Relaxed structures from a DFT study of a Si vacancy near the interface of Al2O3 on Si(001)

They can include metastable forms and reference structures, such as a clean host or a free molecule. Learned potentials proposed many of the starting structures, and made any amorphous part.

A periodic cell (Al54H4O93Si103, charge +2), relaxed in r2SCAN:
254
Lattice="10.8885 0 0 0 10.8885 0 0.0498 0.3116 31.9149" pbc="T T T"
O 9.727 1.729 0.012
O 1.461 4.29 0.047
O 4.029 7.152 0.104
Si 8.35 2.608 0.546
Si 0.26 5.329 0.522
Si 5.123 5.996 0.503
Si 6.039 10.478 0.537
Si 10.684 0.505 0.695
Si 2.599 3.251 0.66
Si 3.039 8.313 0.7
Si 7.82 8.912 0.808
Si 1.351 7.034 1.795
Si 6.832 7.043 1.827
Si 6.887 1.41 1.928
Si 1.473 1.576 1.927
Si 9.518 4.181 1.907
Si 4.108 4.415 1.954
Si 4.321 9.718 1.997
Si 9.484 9.95 2.138
Si 5.475 2.9 3.129
Si 2.862 0.191 3.226
Si 0.127 2.985 3.205
Si 8.189 5.639 3.17
Si 0.008 8.375 3.198
Si 2.692 5.715 3.274
Si 5.58 8.336 3.367
Si 8.23 0.488 3.662
Si 6.854 4.207 4.506
Si 1.446 9.688 4.524
Si 4.158 1.57 4.593
Si 4.128 6.994 4.64
Si 9.548 6.986 4.564
Si 1.403 4.289 4.655
Si 6.896 9.73 4.735
Si 8.181 2.643 5.72
Si 5.498 5.56 5.938
Si 0.142 0.076 5.986
Si 5.433 0.153 6.001
Si 2.776 2.892 5.955
Si 10.874 5.601 5.955
Si 2.744 8.322 5.992
Si 8.227 8.303 6.004
Si 9.534 4.085 7.174
Si 1.406 1.519 7.302
Si 6.849 1.487 7.301
Si 4.134 4.238 7.308
Si 1.376 6.946 7.319
Si 6.841 6.917 7.312
Si 4.092 9.66 7.348
Si 9.59 9.688 7.31
Si 8.202 5.495 8.604
Si 2.736 0.115 8.7
Si 8.22 0.142 8.681
Si 10.898 2.841 8.657
Si 5.49 2.884 8.657
Si 2.768 5.586 8.669
Si 0.059 8.318 8.689
Si 5.481 8.287 8.683
Si 4.121 1.503 9.99
Si 1.385 4.218 9.995
Si 6.846 4.212 10.035
Si 9.549 6.927 9.969
Si 6.861 9.649 10.022
Si 9.559 1.493 10.07
Si 4.123 6.931 10.053
Si 1.376 9.667 10.083
Si 5.51 0.161 11.344
Si 0.034 5.601 11.338
Si 2.737 2.836 11.353
Si 8.167 2.847 11.427
Si 5.526 5.592 11.422
Si 2.754 8.282 11.415
Si 8.205 8.273 11.394
Si 10.898 0.125 11.467
Si 4.15 4.157 12.671
Si 9.53 4.282 12.688
Si 4.175 9.677 12.659
Si 1.399 1.504 12.782
Si 6.814 1.471 12.816
Si 1.365 6.917 12.76
Si 6.894 6.944 12.831
Si 9.508 9.646 12.822
Si 10.835 2.927 14.04
Si 2.807 5.501 13.996
Si 5.524 8.406 14.091
Si 2.844 10.979 14.052
Si 5.432 2.845 14.162
Si 8.262 5.555 14.22
Si 10.866 8.255 14.157
Si 8.133 11.008 14.253
Si 4.142 6.954 15.238
Si 1.431 4.167 15.354
Si 1.424 9.659 15.352
Si 9.484 1.636 15.493
Si 6.815 4.179 15.523
Si 4.085 1.454 15.554
Si 9.587 6.923 15.675
Si 6.754 9.67 15.708
Si 0.431 0.576 16.413
Si 2.137 2.256 16.575
Si 5.672 5.888 16.642
Si 2.667 8.125 16.609
Si 0.51 5.786 16.759
Si 7.941 2.709 17.042
Si 7.965 8.086 17.028
Si 5.578 0.419 17.105
O 1.564 7.002 17.126
O 6.841 6.892 17.26
O 6.954 1.367 17.497
H 0.097 0.274 17.83
H 4.878 5.345 17.76
O 3.601 8.699 17.777
O 2.188 2.334 18.228
O 0.428 5.02 18.196
O 8.515 8.743 18.386
O 8.284 3.342 18.458
O 5.177 0.362 18.73
Al 1.615 0.838 19.302
Al 1.052 3.615 19.258
O 1.501 10.017 19.256
Al 7.02 0.872 19.422
Al 3.748 8.25 19.445
O 8.781 0.601 19.596
O 2.495 4.654 19.593
O 5.452 7.61 19.575
O 0.339 2.034 19.678
O 5.41 4.695 19.813
Al 1.168 6.036 19.767
O 7.924 5.606 19.853
Al 8.649 9.624 19.934
Al 6.259 6.146 20.035
O 2.257 7.463 19.981
Al 7.637 3.769 20.149
O 10.697 7.198 20.088
O 6.58 2.291 20.309
Al 0.865 8.773 20.347
O 6.905 10.148 20.304
Al 4.434 11.075 20.432
O 2.891 1.036 20.518
Al 9.828 1.586 20.633
Al 3.904 4.418 20.576
O 0.268 4.669 20.572
Al 9.128 6.621 20.703
O 4.288 9.377 20.7
O 10.181 9.626 20.797
Al 6.033 8.69 20.976
O 8.09 8.103 21.082
O 9.07 3.12 21.159
O 4.138 3.025 21.628
O 6.106 6.627 21.777
O 5.236 0.72 21.926
O 10.616 0.921 22.048
O 3.411 5.489 22.005
Al 2.814 1.905 22.065
Al 5.853 2.493 22.067
O 6.931 4.054 22.051
O 1.39 9.197 22.105
Al 10.444 4.43 22.151
O 9.086 5.682 22.233
O 1.532 3.118 22.384
Al 10.655 10.023 22.516
O 6.231 9.131 22.74
Al 4.657 6.462 22.752
O 7.368 1.665 22.91
Al 8.212 8.441 22.889
Al 6.677 10.924 22.921
Al 8.329 3.113 22.975
Al 2.18 4.646 22.988
O 0.724 5.605 23.052
Al 7.229 5.57 23.101
O 10.003 8.298 23.176
O 2.173 0.888 23.332
O 3.991 7.958 23.268
O 8.361 10.212 23.266
O 10.073 3.164 23.447
Al 2.434 8.758 23.411
Al 0.429 1.801 23.514
Al 10.911 6.989 23.948
O 5.289 2.729 23.971
O 5.495 5.567 23.985
O 7.663 7.144 23.961
O 7.957 4.345 24.313
Al 4.988 9.171 24.283
O 10.77 10.803 24.252
O 2.987 4.152 24.46
O 5.742 10.82 24.507
O 1.472 7.832 24.582
Al 4.761 4.206 24.716
O 3.206 9.752 24.724
Al 9.153 10.467 24.848
Al 2.145 0.427 25.08
Al 5.077 1.415 25.088
O 1.037 2.048 25.305
O 10.274 6.151 25.364
Al 8.88 5.066 25.59
Al 7.407 7.679 25.646
O 3.446 1.56 25.686
O 5.72 8.296 25.662
O 8.577 9.032 25.723
Al 2.331 3.129 25.853
O 8.576 0.594 26.204
Al 2.006 8.435 26.203
O 1.447 10.216 26.446
O 4.518 4.341 26.497
O 7.74 6.105 26.453
O 5.87 1.994 26.575
O 1.858 4.875 26.652
O 9.875 4.236 26.825
O 3.478 7.443 26.769
Al 0.281 5.752 26.932
Al 3.431 5.709 27.072
Al 7.357 1.354 27.176
O 0.805 7.521 27.206
Al 5.202 8.123 27.436
Al 8.246 9.745 27.382
O 2.771 2.856 27.726
Al 4.739 2.854 27.691
O 7.25 8.294 27.704
Al 0.408 10.87 27.725
Al 9.659 2.978 27.982
O 9.955 9.724 27.995
O 7.953 2.644 28.171
Al 7.617 6.593 28.176
O 7.069 10.886 28.24
O 10.618 1.53 28.322
O 5.657 6.533 28.254
O 4.703 9.41 28.448
Al 10.657 8.13 28.517
O 9.428 6.905 28.58
O 0.497 5.242 28.718
O 4.446 1.341 28.817
Al 1.907 4.204 28.767
O 3.329 5.274 28.852
Al 2.714 1.534 28.957
O 5.602 3.767 28.98
O 1.773 10.949 28.954
Al 5.482 10.754 29.151
O 7.952 5.22 29.3
Al 5.01 5.396 29.411
Al 7.289 3.627 29.524
Al 9.795 5.403 29.624
O 9.877 3.502 29.687
O 1.646 2.715 29.87
O 0.566 8.552 29.948
Al 10.864 2.083 30.135
Al 1.369 9.953 30.384
O 5.778 10.948 30.882
O 5.536 5.605 31.029
O 0.341 0.44 31.052
O 7.504 3.171 31.171
O 10.214 5.961 31.231
H 8.503 8.936 31.4
H 3.425 2.911 31.488
O 2.602 9.698 31.527

A periodic cell (Al54H4O93Si103, charge +2), relaxed in r2SCAN:
254
Lattice="10.8885 0 0 0 10.8885 0 0.0498 0.3116 31.9149" pbc="T T T"
O 9.762 1.797 0.056
O 3.986 7.158 0.102
Si 8.323 2.608 0.54
Si 5.118 6.036 0.504
Si 6.038 10.494 0.566
Si 10.681 0.521 0.679
Si 0.035 5.476 0.728
Si 3.03 8.352 0.699
Si 2.635 3.256 0.834
Si 7.828 8.94 0.859
O 1.109 4.087 1.034
Si 1.352 7.124 1.834
Si 1.585 1.431 1.872
Si 9.284 4.297 1.903
Si 6.802 7.082 1.865
Si 6.901 1.416 1.963
Si 4.18 4.473 2.014
Si 4.321 9.719 2.023
Si 9.487 10.003 2.177
Si 0.416 3.348 2.631
Si 5.493 2.909 3.174
Si 10.88 8.418 3.241
Si 2.869 0.136 3.305
Si 8.065 5.672 3.282
Si 2.754 5.822 3.3
Si 5.591 8.384 3.405
Si 8.25 0.528 3.728
Si 1.424 4.351 4.534
Si 4.151 1.576 4.615
Si 6.801 4.209 4.61
Si 9.52 7.008 4.586
Si 1.423 9.679 4.6
Si 4.159 7.051 4.689
Si 6.907 9.769 4.769
Si 8.167 2.637 5.762
Si 2.721 2.91 5.906
Si 10.865 5.582 5.909
Si 5.417 0.158 6.035
Si 5.45 5.569 6.004
Si 2.732 8.317 6.047
Si 8.2 8.304 6.038
Si 0.104 10.933 6.057
Si 9.53 4.088 7.174
Si 1.374 1.541 7.3
Si 6.83 1.489 7.334
Si 4.067 4.229 7.322
Si 1.348 6.917 7.323
Si 6.819 6.92 7.351
Si 4.073 9.671 7.384
Si 9.556 9.667 7.365
Si 8.191 5.491 8.618
Si 2.706 0.13 8.71
Si 8.194 0.139 8.717
Si 5.452 2.886 8.666
Si 10.878 2.851 8.674
Si 2.73 5.576 8.697
Si 0.043 8.29 8.712
Si 5.46 8.292 8.715
Si 4.093 1.507 10.01
Si 1.356 4.216 10.029
Si 6.821 4.212 10.04
Si 9.527 6.916 9.995
Si 9.54 1.496 10.088
Si 4.096 6.927 10.069
Si 6.836 9.649 10.057
Si 1.353 9.665 10.09
Si 5.481 0.163 11.363
Si 2.715 2.833 11.374
Si 8.141 2.847 11.437
Si 5.509 5.592 11.432
Si 10.898 5.596 11.369
Si 2.731 8.282 11.427
Si 8.185 8.268 11.415
Si 10.879 0.121 11.478
Si 4.134 4.156 12.682
Si 9.502 4.277 12.708
Si 4.151 9.674 12.674
Si 1.379 1.498 12.799
Si 6.795 1.47 12.831
Si 1.345 6.919 12.778
Si 6.875 6.94 12.848
Si 9.491 9.643 12.838
Si 10.817 2.922 14.05
Si 2.793 5.5 14.002
Si 5.505 8.404 14.1
Si 2.823 10.973 14.067
Si 5.415 2.844 14.171
Si 8.24 5.551 14.238
Si 10.848 8.254 14.175
Si 8.116 11.005 14.262
Si 4.122 6.954 15.248
Si 1.416 4.167 15.359
Si 1.405 9.656 15.374
Si 9.468 1.633 15.503
Si 6.792 4.176 15.539
Si 4.073 1.448 15.562
Si 9.572 6.917 15.692
Si 6.741 9.663 15.716
Si 0.418 0.579 16.424
Si 2.128 2.256 16.573
Si 2.653 8.121 16.62
Si 5.652 5.888 16.651
Si 0.5 5.781 16.766
Si 7.929 2.707 17.041
Si 7.95 8.079 17.035
Si 5.572 0.411 17.105
O 1.553 6.998 17.147
O 6.825 6.884 17.276
O 6.948 1.361 17.501
H 0.09 0.288 17.846
H 4.848 5.355 17.766
O 3.598 8.694 17.781
O 2.188 2.331 18.229
O 0.428 5.009 18.203
O 8.502 8.738 18.393
O 8.274 3.337 18.459
O 5.181 0.348 18.733
Al 1.621 0.832 19.298
Al 1.066 3.606 19.257
O 1.509 10.01 19.256
Al 7.023 0.868 19.416
Al 3.75 8.249 19.447
O 8.784 0.597 19.594
O 2.513 4.649 19.581
O 5.454 7.609 19.577
O 0.349 2.029 19.69
O 5.437 4.685 19.811
O 7.934 5.606 19.848
Al 1.178 6.03 19.756
Al 8.653 9.624 19.935
Al 6.272 6.148 20.02
O 2.264 7.456 19.986
Al 7.628 3.768 20.143
O 10.705 7.191 20.082
O 6.581 2.28 20.311
Al 0.871 8.766 20.343
O 6.909 10.151 20.319
Al 4.444 11.066 20.432
O 2.903 1.03 20.51
Al 9.83 1.585 20.631
Al 3.921 4.41 20.563
O 0.296 4.66 20.578
Al 9.133 6.625 20.695
O 4.292 9.37 20.709
O 10.188 9.622 20.794
Al 6.04 8.685 20.977
O 8.096 8.103 21.082
O 9.072 3.123 21.152
O 4.149 3.022 21.624
O 6.12 6.621 21.77
O 5.232 0.714 21.935
O 6.937 4.049 22.048
O 3.424 5.483 21.992
O 10.606 0.917 22.055
Al 2.837 1.889 22.06
Al 5.862 2.485 22.064
Al 10.444 4.436 22.143
O 1.397 9.187 22.1
O 9.093 5.687 22.227
O 1.551 3.099 22.389
Al 10.666 10.018 22.514
Al 4.668 6.454 22.74
O 6.242 9.121 22.743
O 7.378 1.657 22.903
Al 8.219 8.436 22.887
Al 6.686 10.916 22.918
Al 8.336 3.108 22.965
Al 2.194 4.636 22.973
O 0.738 5.596 23.045
Al 7.239 5.568 23.09
O 10.011 8.293 23.169
O 2.179 0.866 23.314
O 4.006 7.948 23.266
O 8.369 10.204 23.274
O 10.082 3.17 23.436
Al 2.447 8.746 23.399
Al 0.446 1.814 23.492
Al 10.925 6.985 23.93
O 5.305 2.72 23.97
O 5.507 5.566 23.977
O 7.675 7.138 23.962
O 7.961 4.342 24.305
Al 5.001 9.16 24.284
O 10.794 10.778 24.256
O 3.008 4.147 24.447
O 5.751 10.809 24.506
O 1.486 7.818 24.572
Al 4.783 4.201 24.706
O 3.21 9.732 24.726
Al 9.173 10.451 24.849
Al 2.135 0.408 25.059
Al 5.08 1.402 25.079
O 1.042 2.045 25.285
O 10.285 6.15 25.345
Al 8.888 5.067 25.574
Al 7.424 7.672 25.646
O 3.445 1.541 25.656
O 5.74 8.294 25.669
O 8.597 9.019 25.732
Al 2.354 3.106 25.821
O 8.585 0.578 26.204
Al 2.028 8.432 26.187
O 1.462 10.208 26.445
O 4.552 4.339 26.488
O 7.764 6.105 26.464
O 5.868 1.972 26.574
O 1.895 4.861 26.641
O 9.893 4.224 26.786
O 3.499 7.445 26.766
Al 0.307 5.743 26.89
Al 3.472 5.711 27.057
Al 7.363 1.344 27.168
O 0.822 7.511 27.189
Al 5.226 8.129 27.446
Al 8.263 9.743 27.387
O 2.801 2.838 27.697
Al 4.766 2.86 27.692
O 7.266 8.295 27.721
Al 0.421 10.865 27.714
Al 9.669 2.973 27.944
O 9.974 9.719 27.995
O 7.96 2.656 28.132
Al 7.642 6.595 28.189
O 10.63 1.531 28.288
O 5.674 6.532 28.256
O 7.09 10.89 28.255
Al 10.684 8.124 28.507
O 4.726 9.415 28.461
O 9.449 6.909 28.605
Al 1.926 4.197 28.682
O 0.505 5.21 28.657
O 4.464 1.35 28.836
O 3.347 5.264 28.833
Al 2.732 1.535 28.944
O 5.626 3.775 28.98
O 1.778 10.962 28.952
Al 5.502 10.759 29.171
O 7.981 5.224 29.325
Al 5.023 5.399 29.415
Al 7.319 3.622 29.509
Al 9.843 5.388 29.602
O 9.871 3.488 29.659
O 1.65 2.73 29.837
O 0.598 8.554 29.935
Al 10.874 2.083 30.096
Al 1.365 9.969 30.379
O 5.783 10.951 30.908
O 0.285 0.444 31.018
O 5.54 5.638 31.035
O 7.494 3.104 31.142
O 10.495 5.889 31.146
H 3.072 3.569 31.329
H 8.511 8.951 31.452
O 2.596 9.752 31.535

A periodic cell (Al54H4O93Si103, charge +1, net moment 1 μB), relaxed in r2SCAN:
254
Lattice="10.8885 0 0 0 10.8885 0 0.0498 0.3116 31.9149" pbc="T T T"
O 9.76 1.806 0.044
O 3.981 7.166 0.101
Si 8.312 2.612 0.549
Si 5.115 6.048 0.513
Si 6.02 10.504 0.572
Si 10.674 0.531 0.701
Si 0.027 5.485 0.737
Si 3.024 8.355 0.711
Si 2.627 3.268 0.845
Si 7.824 8.971 0.887
O 1.1 4.096 1.031
Si 1.336 7.141 1.848
Si 1.582 1.44 1.887
Si 9.278 4.303 1.909
Si 6.802 7.094 1.871
Si 6.864 1.427 1.95
Si 4.164 4.493 2.021
Si 4.312 9.723 2.035
Si 9.471 10.045 2.22
Si 0.41 3.355 2.642
Si 5.476 2.927 3.171
Si 2.858 0.134 3.321
Si 8.061 5.681 3.29
Si 2.741 5.835 3.312
Si 10.88 8.451 3.263
Si 5.583 8.384 3.416
Si 8.201 0.59 3.742
Si 1.425 4.35 4.546
Si 4.149 1.58 4.619
Si 6.805 4.202 4.61
Si 9.523 7.019 4.591
Si 1.426 9.69 4.644
Si 4.164 7.041 4.704
Si 6.903 9.776 4.766
Si 8.17 2.595 5.701
Si 2.722 2.907 5.923
Si 10.864 5.584 5.915
Si 0.064 0.138 5.996
Si 5.412 0.155 6.041
Si 5.463 5.564 6.002
Si 2.739 8.315 6.041
Si 8.213 8.329 6.043
Si 9.53 4.061 7.15
Si 1.398 1.516 7.318
Si 6.842 1.487 7.323
Si 4.079 4.228 7.326
Si 1.357 6.916 7.33
Si 6.836 6.922 7.345
Si 4.078 9.663 7.393
Si 9.597 9.684 7.353
Si 8.206 5.48 8.601
Si 2.725 0.139 8.717
Si 8.212 0.133 8.698
Si 10.892 2.844 8.658
Si 5.467 2.879 8.661
Si 2.738 5.575 8.696
Si 0.039 8.299 8.701
Si 5.473 8.288 8.711
Si 4.122 1.495 10.019
Si 1.368 4.206 10.024
Si 6.838 4.208 10.035
Si 9.548 6.903 9.987
Si 6.857 9.646 10.048
Si 9.553 1.492 10.079
Si 4.112 6.921 10.07
Si 1.37 9.657 10.087
Si 5.509 0.158 11.364
Si 2.731 2.825 11.366
Si 8.158 2.84 11.428
Si 0.022 5.59 11.364
Si 5.525 5.587 11.425
Si 2.743 8.28 11.42
Si 8.203 8.26 11.402
Si 10.894 0.116 11.468
Si 4.147 4.152 12.678
Si 9.518 4.27 12.705
Si 4.168 9.668 12.671
Si 1.393 1.492 12.795
Si 6.817 1.463 12.832
Si 1.361 6.913 12.775
Si 6.891 6.938 12.843
Si 9.505 9.636 12.831
Si 10.83 2.916 14.045
Si 2.809 5.497 13.995
Si 5.518 8.399 14.092
Si 2.838 10.968 14.059
Si 5.431 2.839 14.161
Si 8.255 5.549 14.229
Si 10.862 8.251 14.168
Si 8.137 11 14.261
Si 4.135 6.951 15.249
Si 1.428 4.167 15.354
Si 1.42 9.652 15.37
Si 9.485 1.629 15.507
Si 6.805 4.174 15.534
Si 4.086 1.448 15.556
Si 9.583 6.917 15.689
Si 6.754 9.656 15.713
Si 0.443 0.583 16.418
Si 2.145 2.261 16.566
Si 5.666 5.883 16.644
Si 2.662 8.116 16.613
Si 0.51 5.78 16.758
Si 7.94 2.706 17.034
Si 7.958 8.075 17.032
Si 5.581 0.406 17.092
O 1.565 6.993 17.158
O 6.833 6.88 17.291
O 6.957 1.359 17.502
H 0.128 0.299 17.847
H 4.863 5.346 17.76
O 3.596 8.696 17.784
O 2.19 2.336 18.228
O 0.43 5.012 18.203
O 8.504 8.733 18.399
O 8.273 3.332 18.462
O 5.187 0.351 18.729
Al 1.073 3.606 19.247
Al 1.62 0.834 19.284
O 1.511 10.01 19.272
Al 7.024 0.873 19.403
Al 3.741 8.255 19.448
O 8.786 0.599 19.595
O 2.517 4.653 19.579
O 5.444 7.61 19.588
O 0.353 2.032 19.695
Al 1.175 6.032 19.743
O 5.443 4.681 19.819
O 7.933 5.607 19.85
Al 8.651 9.627 19.931
Al 6.27 6.151 20.016
O 2.26 7.457 19.996
Al 7.622 3.769 20.134
O 10.701 7.191 20.084
O 6.581 2.278 20.314
Al 0.867 8.764 20.347
O 6.908 10.158 20.322
Al 4.446 11.075 20.42
O 2.904 1.035 20.503
Al 9.83 1.589 20.629
Al 3.922 4.412 20.563
O 0.303 4.66 20.578
Al 9.127 6.63 20.692
O 4.289 9.38 20.706
O 10.182 9.621 20.801
Al 6.034 8.696 20.973
O 8.088 8.104 21.084
O 9.069 3.127 21.151
O 4.148 3.025 21.626
O 6.12 6.611 21.774
O 5.225 0.718 21.935
O 3.422 5.482 21.994
O 10.598 0.92 22.06
Al 2.839 1.883 22.057
Al 5.859 2.486 22.063
O 6.934 4.046 22.053
Al 10.436 4.441 22.135
O 1.39 9.186 22.107
O 9.089 5.692 22.226
O 1.552 3.093 22.392
Al 10.661 10.02 22.517
Al 4.665 6.455 22.741
O 6.233 9.123 22.742
O 7.373 1.658 22.908
Al 8.212 8.437 22.888
Al 6.678 10.918 22.918
Al 8.332 3.109 22.963
Al 2.188 4.635 22.97
O 0.733 5.595 23.047
Al 7.232 5.569 23.089
O 10.003 8.293 23.173
O 2.176 0.864 23.315
O 3.999 7.949 23.267
O 8.36 10.204 23.28
O 10.079 3.176 23.432
Al 2.439 8.745 23.405
Al 0.447 1.825 23.485
Al 10.917 6.983 23.931
O 5.298 2.72 23.975
O 5.5 5.567 23.982
O 7.668 7.139 23.964
O 7.958 4.344 24.306
Al 4.992 9.161 24.284
O 10.79 10.772 24.261
O 3 4.148 24.447
O 5.738 10.811 24.506
O 1.478 7.817 24.576
Al 4.773 4.201 24.708
O 3.198 9.73 24.734
Al 9.167 10.451 24.853
Al 2.12 0.411 25.063
Al 5.069 1.404 25.085
O 1.035 2.051 25.28
O 10.276 6.15 25.348
Al 8.882 5.066 25.579
Al 7.416 7.673 25.648
O 3.433 1.542 25.662
O 5.731 8.294 25.667
O 8.588 9.021 25.735
Al 2.344 3.112 25.827
O 8.571 0.58 26.203
Al 2.019 8.438 26.191
O 4.538 4.336 26.491
O 7.756 6.105 26.465
O 1.45 10.214 26.454
O 5.856 1.973 26.581
O 1.886 4.867 26.638
O 9.887 4.222 26.788
O 3.489 7.446 26.768
Al 0.3 5.745 26.894
Al 3.461 5.711 27.064
Al 7.354 1.348 27.173
O 0.812 7.515 27.189
Al 5.215 8.13 27.445
Al 8.25 9.746 27.39
O 2.785 2.842 27.706
Al 4.753 2.86 27.701
O 7.254 8.296 27.719
Al 0.412 10.868 27.734
Al 9.663 2.977 27.955
O 9.961 9.721 27.995
O 7.951 2.663 28.133
Al 7.632 6.597 28.191
O 10.614 1.53 28.306
O 5.659 6.533 28.254
O 7.079 10.892 28.256
O 4.715 9.424 28.446
Al 10.674 8.129 28.508
O 9.44 6.912 28.603
Al 1.914 4.198 28.701
O 0.497 5.217 28.658
O 4.449 1.355 28.841
O 3.336 5.266 28.838
Al 2.715 1.541 28.96
O 5.616 3.781 28.982
O 1.77 10.965 28.963
Al 5.488 10.761 29.177
O 7.971 5.231 29.326
Al 5.012 5.405 29.425
Al 7.309 3.629 29.514
Al 9.835 5.396 29.612
O 9.863 3.501 29.662
O 1.63 2.735 29.848
O 0.59 8.565 29.928
Al 10.849 2.091 30.131
Al 1.355 9.975 30.397
O 5.767 10.942 30.906
O 0.279 0.445 31.035
O 5.534 5.649 31.039
O 7.495 3.11 31.138
O 10.492 5.901 31.149
H 3.069 3.575 31.339
H 8.521 8.993 31.482
O 2.596 9.749 31.534
